Calculated properties

r2SCAN+rVV10 run on AgCuZrTe3 (C2/m) finished: principal component of the electric field gradient at the silver site = -7.63 ×10²¹ V/m², ηQ(Ag) = 0.04, principal component of the electric field gradient at the copper site = 3.34 ×10²¹ V/m², ηQ(Cu) = 0.32, Cu quadrupolar coupling constant CQ (absolute value) = 17.8 MHz, highest-frequency Cu NQR line = 9.04 MHz
r2SCAN run on Ra2NiCoS4 (#99) finished: principal component of the electric field gradient at the nickel site = 2.18 ×10²¹ V/m², ηQ(Ni) = 0.22, Ni quadrupolar coupling constant CQ (absolute value) = 8.54 MHz, highest-frequency Ni NQR line = 4.31 MHz, principal component of the electric field gradient at the cobalt site = -4.69 ×10²¹ V/m², ηQ(Co) = 0.90